Simulation summary

| formula | symmetry | case | theory | result |
|---|---|---|---|---|
| AlAs₂CuMg | Pmmm | - | SevenNet-l3i5 (machine-learned potential) | lowest ω_opt(Γ) (< 0 if imaginary) -36.28 1/cm |
| HfZrO₄ (HZO) | P-4m2 | +2% uniaxial strain along [110] | DFT-PBEsol | lowest ω_opt(Γ) (< 0 if imaginary) 70.96 1/cm; mean electronic dielectric constant ε∞ 5.377 |
| CdMgS₂ | P3m1 | - | DFT (LDA) | lowest ω_opt(Γ) (< 0 if imaginary) 60.69 1/cm |
| ZrSe₂ (zirconium diselenide) | - | freestanding sheet | DFT-PBEsol | lowest ω_opt(Γ) (< 0 if imaginary) 106.2 1/cm |
| Li₂Rh₄ScV | R-3m | - | PET-OMat-S (machine-learned potential) | lowest ω_opt(Γ) (< 0 if imaginary) 98.27 1/cm |
| O₆PbSnSr₂ | I4/m | - | SevenNet-0 (machine-learned potential) | lowest ω_opt(Γ) (< 0 if imaginary) -108.7 1/cm |
| CoPdRuSi₆ | I4mm | - | MACE-MPA-0 (machine-learned potential) | lowest ω_opt(Γ) (< 0 if imaginary) 86.45 1/cm |
| Al₃GaO₆ | Cm | -3% biaxial strain in the (010) plane | DFT (r2SCAN) | lowest ω_opt(Γ) (< 0 if imaginary) 164.4 1/cm |
| TiSiO₄ (titanium orthosilicate) | P-42₁m | - | SevenNet-0 (machine-learned potential) | lowest ω_opt(Γ) (< 0 if imaginary) 157.8 1/cm |
| InAsO₄ (indium arsenate) | Cmmm | - | MACE-MPA-0 (machine-learned potential) | lowest ω_opt(Γ) (< 0 if imaginary) 82.53 1/cm |
| ZrSiO₄ (zirconium silicate) | F-43m | -1% biaxial strain in the (110) plane | SevenNet-0 (machine-learned potential) | lowest ω_opt(Γ) (< 0 if imaginary) -25.22 1/cm |
| K3Sb | P63/mmc | - | optB88-vdW | lowest ω_opt(Γ) (< 0 if imaginary) 37.44 1/cm |
| AlTaO₄ (aluminum tantalate) | Cmmm | - | MACE-MPA-0 (machine-learned potential) | lowest ω_opt(Γ) (< 0 if imaginary) 125.0 1/cm |
| InAl2BAs4 | P3m1 | - | PET-OMat-S (machine-learned potential) | lowest ω_opt(Γ) (< 0 if imaginary) 44.00 1/cm |
| TiW | Cmmm | - | EAM (force field) | lowest ω_opt(Γ) (< 0 if imaginary) 99.46 1/cm |
| MgRuSnZr | F-43m | - | SevenNet-l3i5 (machine-learned potential) | lowest ω_opt(Γ) (< 0 if imaginary) -74.16 1/cm |